Simulation summary

Task: estimate the HSE06 result for the (100) surface of CoPS [Pmn21] (13.4 Å film).
Answer: ionisation energy 5.26 eV